First-principles data

Calculations on an antipolar Pbca Hf0.5Zr0.5O2 (100) slab in vacuum (6 cation layers) (10.0 x 5.2 x 5.1 Å reference cell for hkl, interleaved Hf and Zr planes, top and bottom surfaces each with 1 HF adsorbed per 27 Å² cell) with one-shot HSE06 on r2SCAN+rVV10 orbitals and geometries (remark: not checked against measurements; the bare film is only metastable; sensitive to the arrangement of H) yield an ionisation potential shift relative to the clean slab (measured from the bulk valence band maximum, averaged over the two faces) of 0.40 eV.